DFT results

formula; space group; theory; remark; energy of mixing from Ti2Ge and Ti2Pb in the P63/mmc structure [meV/atom]
orthorhombic titanium lead germanide (Ti8Pb3Ge); No. 44; vdW-DF3-opt2; doubtful: it includes the strain energy of another functional's geometry; 13.70